Task: estimate the SCAN result for Ba₂Ca₂As₂O (space group I4/mmm).
Answer: directional harmonic mean hole mass ⟨1/mh*⟩⁻¹ 0.298 m0

Task: estimate the AK13 result for HgBiSbF₈ (space group Cm).
Answer: directional harmonic mean hole mass ⟨1/mh*⟩⁻¹ 2.189 m0

Task: estimate the PBEsol result for BaAg₂F₈ (space group I422).
Answer: directional harmonic mean hole mass ⟨1/mh*⟩⁻¹ 3.205 m0

Task: estimate the rSCAN result for Sr₄PbS₅ (space group I4/mmm).
Answer: directional harmonic mean hole mass ⟨1/mh*⟩⁻¹ 0.263 m0

Q: What does optB88-vdW give for Mg₂Zn₄S₂Te₃Se (space group C2)?
A: The directional harmonic mean hole mass ⟨1/mh*⟩⁻¹ is 0.300 m0.

Task: estimate the MVS result for CuAuAl₂S₄ (space group I4̄).
Answer: directional harmonic mean hole mass ⟨1/mh*⟩⁻¹ 1.227 m0

Task: estimate the MS1 result for Hf₃SSe₅ (space group P31m).
Answer: directional harmonic mean hole mass ⟨1/mh*⟩⁻¹ 0.289 m0

Q: What does r2SCAN give for Mg₂Cd₂Zn₂Se₅S (space group C2)?
A: The directional harmonic mean hole mass ⟨1/mh*⟩⁻¹ is 0.417 m0, the highest zone-center phonon frequency of the computed cell is 330.8 cm-1 and the enthalpy of mixing ΔH_mix from the Imm2 end members MgCdZnS₃ and MgCdZnSe₃ is 0.045 meV per atom.